Computed values

[PBE+D3] SnSi3O8 (C2): CBM effective mass = 0.76 m_e
[DFT-PBEsol] tetragonal magnesium zinc oxide (Mg5Zn2O7) (I4/mmm, No. 139): calculated smallest direct gap = 3.135 eV
[MACE-MPA-0 (machine-learned potential)] monoclinic gold silver indium antimonide (AuAg7InSb) (Pm, No. 6): E_form = 0.02 eV atom⁻¹
[DFT (LDA)] tetragonal ruthenium germanide (Ru2Ge3) (P-4c2, No. 116): E_form = -0.38 eV atom⁻¹